First-principles data

Q: What does r2SCAN-D4//ωB97X-D3(BJ) give for gaseous Mo(acac)3 (name: tris(acetylacetonato)molybdenum) (remark: not checked against measurements; this method's vertical and adiabatic electronic energies are in an impossible order, so at least one is poor)?
A: The vertical electron affinity EA_v is 0.81 eV and the electron affinity E(optimized neutral) − E(optimized anion) is 0.80 eV.

Q: What does CCSD(T)//ωB97X-D3(BJ) give for gaseous Ni(CO)(PF3) (name: carbonyl(trifluorophosphine)nickel) (remark: not checked against measurements)?
A: The vertical electron affinity EA_v is 0.52 eV.

Task: estimate the CCSD(T)//ωB97X-D3(BJ) result for gaseous Mn(CO)4 (name: tetracarbonylmanganese) (remark: not checked against measurements; a ground state's spin is unsure).
Answer: vertical electron affinity EA_v 1.56 eV and electron affinity E(optimized neutral) − E(optimized anion) 2.44 eV